First-principles data

Q: What does rev-vdW-DF2 give for TiBr4 adsorbed on Al-terminated Al3Ti(110) precovered with 7.1 CH3 per nm² (1.4 nm² cell) (remark: an adsorbed state may be short-lived; the layer has a lower arrangement that the search missed; the search may have missed a lower arrangement of the layer; the layer is metastable)?
A: The work function change on adsorption is 0.15 eV and the highest harmonic wavenumber of the adsorbate is 383 cm-1.